Calculated properties

tetragonal AlIr2Ta2Sb (space group #122) by r2SCAN meta-GGA -> Sb 5s orbital occupancy per atom 1.5, centroid of the occupied Sb 5s PDOS (E_VBM = 0) -10.43 eV, Sb 5p orbital occupancy per atom 3.5, centroid of the occupied Sb 5p PDOS (E_VBM = 0) -4.03 eV
rhombohedral CsZn2BO3Cl2 (space group #155) by r2SCAN meta-GGA -> CBM effective mass 0.50 mₑ
monoclinic C14H15N3O (space group #4) by r2SCAN+rVV10 -> electron effective mass m_e* at 7° from a 0.96 mₑ, effective electron mass at 7° to the ab-plane normal 1.3 mₑ, electron mass parallel to the b-axis 27 mₑ
MnTiSnO6 (space group P42nm) by r2SCAN+U -> Sn 5p orbital occupancy per atom 0.8, centroid of the occupied Sn 5p PDOS (E_VBM = 0) -4.51 eV, O 2p orbital occupancy per atom 5.0, centroid of the occupied O 2p PDOS (E_VBM = 0) -2.92 eV
rhombohedral La2CF (space group #160) by r2SCAN meta-GGA -> unscreened Drude plasma frequency ħω_p 3.53 eV, minimum unscreened ħω_p over polarizations 1.51 eV, lowest plasmon energy 4.91 eV, onset of interband transitions 0.77 eV, width of the transparent region above the plasmon frequency 0.00 eV, solar absorptance at zero transmittance 63 %
Zr8Sn2C3N3 (space group P-3m1) by r2SCAN meta-GGA -> tin electric field gradient (V_zz) -29.5 ×10²¹ V/m², Sn-site field-gradient asymmetry parameter 0.00
monoclinic PdNi3Se8 (space group #12) by r2SCAN+rVV10 -> Ni 3d contribution to N(E_F) in states per eV per Ni atom 0.35, Pd 4d contribution to N(E_F) in states per eV per Pd atom 0.14, Se 4p contribution to N(E_F) in states per eV per Se atom 0.30
hexagonal SnNi6Fe (space group #187) by r2SCAN meta-GGA -> shortest Ni–Ni bond length 2.43 angstrom, nearest-neighbour Fe–Ni distance 2.55 angstrom, nearest-neighbour Ni–Sn distance 2.56 angstrom
rhombohedral dititanium nitride (Ti2N) (space group #166) by r2SCAN meta-GGA -> intensity reflection coefficient at 450 nm 48 %, intensity reflection coefficient at 550 nm 50 %, intensity reflection coefficient at 633 nm 51 %, intensity reflection coefficient at 650 nm 52 %
monoclinic TeCl (space group #12) by HSE06 hybrid DFT -> computed min. direct gap 1.58 eV, computed E_gap with SO coupling 1.49 eV, computed lowest direct energy gap with spin–orbit effects 1.53 eV
triclinic In2MnMgBr6 (space group #2) by r2SCAN+U+rVV10 shifted to the HSE06 gap -> direct absorption onset at α = 1 μm⁻¹ 3.71 eV, computed onset–gap separation (E_onset − E_gap) 0.11 eV, direct absorption onset at α = 10 μm⁻¹ 4.23 eV, direct optical absorption coefficient α at λ = 589 nm 0.00 per μm, limiting efficiency of a 0.5-micrometre-thick solar cell based on the direct absorption spectrum 0.5 %
orthorhombic SnPtS (space group #29) by r2SCAN meta-GGA -> VB1–VB2 splitting 0.16 eV